{"compound": "layered hexagonal aluminium nitride", "system": "neutral interstitial aluminum (Al_i), 48-atom cell, N-rich", "method": "BLYP+D3", "remark": "doubtful: it includes the strain energy of another functional's geometry", "defect formation enthalpy ΔHf [eV]": 16.0}
{"compound": "paratellurite (tellurium(IV) oxide)", "system": "neutral vacancy on the tellurium sublattice (V_Te), 24-atom cell, Te-rich", "method": "SevenNet-l3i5 (machine-learned potential)", "defect formation enthalpy ΔHf [eV]": 5.0}
{"compound": "Zn2SeTe", "space_group": "P3m1, no. 156", "system": "neutral vacancy on the tellurium sublattice (V_Te) (site 1 of 3), 36-atom cell, from the pure elements", "method": "PET-OMat-S (machine-learned potential)", "defect formation enthalpy ΔHf [eV]": 2.9}
{"compound": "Ba2CaPbNb4O12", "space_group": "Fmmm, no. 69", "system": "neutral antisite lead on the barium sublattice (Pb_Ba), 40-atom cell, from the pure elements", "method": "PET-OMAD-S (machine-learned potential)", "defect formation enthalpy ΔHf [eV]": 4.3}
{"compound": "Ag2InGaSe4", "space_group": "C2, no. 5", "system": "neutral vacancy on the gallium sublattice (V_Ga), under +2.4% of biaxial strain in the (110) plane, 32-atom cell, from the pure elements", "method": "MACE-MPA-0 (machine-learned potential)", "defect formation enthalpy ΔHf [eV]": 3.1}
{"compound": "In3AlAs4", "space_group": "R3m, no. 160", "system": "neutral vacancy on the indium sublattice (V_In) (site 3 of 3), 32-atom cell, from the pure elements", "method": "DFT (PBE)", "defect formation enthalpy ΔHf [eV]": 3.0}
{"compound": "BiSbSe3", "space_group": "R3m, no. 160", "system": "neutral antisite antimony on the selenium sublattice (Sb_Se) (next to 3 Sb), under -0.5% of biaxial strain in the (0001) plane, 35-atom cell, from the pure elements", "method": "PBEsol+D3", "remark": "doubtful: it includes the strain energy of another functional's geometry", "defect formation enthalpy ΔHf [eV]": 1.0}
{"compound": "NbRu2Al", "space_group": "P4/mmm, no. 123", "system": "neutral vacancy on the ruthenium sublattice (V_Ru), 32-atom cell, from the pure elements", "method": "DFT (PBEsol)", "remark": "doubtful: it includes the strain energy of another functional's geometry", "defect formation enthalpy ΔHf [eV]": 2.2}
{"compound": "Ge3Si", "space_group": "P3m1, no. 156", "system": "neutral vacancy on the germanium sublattice (V_Ge) (site 5 of 9), 36-atom cell, Ge-rich", "method": "DFT (PBE)", "remark": "doubtful", "defect formation enthalpy ΔHf [eV]": 2.2}
{"compound": "Ga2AlP3", "space_group": "P3m1", "system": "neutral P-on-Al antisite, 54-atom cell, from the pure elements", "method": "PET-MAD-S 1.6 (machine-learned potential)", "defect formation enthalpy ΔHf [eV]": 2.8}
{"compound": "Ba2LaCu2TaO8", "space_group": "P4/mmm, no. 123", "system": "neutral hydrogen at an interstitial site (H_i), 28-atom cell, from the pure elements", "method": "DFT (PBE)", "remark": "doubtful: it includes the strain energy of another functional's geometry", "defect formation enthalpy ΔHf [eV]": 3.2}
{"compound": "Nb3W2C2N3", "space_group": "P3m1", "system": "neutral W vacancy (site 1 of 2), 40-atom cell, from the pure elements", "method": "r²SCAN+rVV10", "remark": "doubtful: it includes the strain energy of another functional's geometry", "defect formation enthalpy ΔHf [eV]": 5.7}
{"compound": "In4SbP3", "space_group": "P-43m, no. 215", "system": "neutral antisite phosphorus on the antimony sublattice (P_Sb), 32-atom cell, from the pure elements", "method": "SevenNet-0 (machine-learned potential)", "defect formation enthalpy ΔHf [eV]": -0.4}
{"compound": "Ta5NbN6", "space_group": "Pm", "system": "neutral Nb-on-Ta antisite (site 5 of 5), 24-atom cell, from the pure elements", "method": "DFT (PBEsol)", "defect formation enthalpy ΔHf [eV]": 0.0}
{"compound": "GeBi3SbTe7", "space_group": "P3m1, no. 156", "system": "neutral vacancy on the tellurium sublattice (V_Te) (site 7 of 7), 36-atom cell, from the pure elements", "method": "rVV10", "remark": "doubtful", "defect formation enthalpy ΔHf [eV]": 1.6}
{"compound": "HfTa4C5", "space_group": "C2/m", "system": "neutral Hf-on-Ta antisite (site 1 of 2), 30-atom cell, from the pure elements", "method": "PET-OMat-S (machine-learned potential)", "defect formation enthalpy ΔHf [eV]": -0.9}
{"compound": "HfZrC2", "space_group": "R-3m, no. 166", "system": "neutral antisite zirconium on the hafnium sublattice (Zr_Hf), 28-atom cell, from the pure elements", "method": "PET-OMAD-S (machine-learned potential)", "defect formation enthalpy ΔHf [eV]": 0.2}
{"compound": "TiNbCN", "space_group": "P4/mmm, no. 123", "system": "neutral antisite titanium on the niobium sublattice (Ti_Nb), 32-atom cell, from the pure elements", "method": "DFT (PBEsol)", "defect formation enthalpy ΔHf [eV]": -1.0}
{"compound": "SnSi5Ge6", "space_group": "Pmm2, no. 25", "system": "neutral interstitial silicon (Si_i), 24-atom cell, from the pure elements", "method": "PET-OMAD-S (machine-learned potential)", "defect formation enthalpy ΔHf [eV]": 2.9}
{"compound": "ZrSnS4", "space_group": "Pc, no. 7", "system": "neutral antisite sulfur on the tin sublattice (S_Sn), 24-atom cell, from the pure elements", "method": "PET-MAD-S 1.6 (machine-learned potential)", "defect formation enthalpy ΔHf [eV]": 2.6}
{"compound": "Mo2STe3", "space_group": "P3m1", "system": "neutral S vacancy, 24-atom cell, from the pure elements", "method": "DFT (PBE)", "remark": "doubtful: it includes the strain energy of another functional's geometry", "defect formation enthalpy ΔHf [eV]": 3.1}
{"compound": "Si3H", "system": "neutral vacancy on the silicon sublattice (V_Si) (site 3 of 3) in a sheet, 32-atom cell, H-rich", "method": "SevenNet-0 (machine-learned potential)", "defect formation enthalpy ΔHf [eV]": 2.2}
{"compound": "InGaPSb", "space_group": "Pmm2, no. 25", "system": "neutral antisite phosphorus on the indium sublattice (P_In), under -1.6% of biaxial strain in the (001) plane (on the ordered crystal's own axes), 32-atom cell, from the pure elements", "method": "DFT (PBE)", "defect formation enthalpy ΔHf [eV]": 1.5}
{"compound": "Pt2GeSi", "space_group": "P4mm", "system": "neutral Pt-on-Ge antisite, 32-atom cell, from the pure elements", "method": "DFT (PBEsol)", "defect formation enthalpy ΔHf [eV]": 0.8}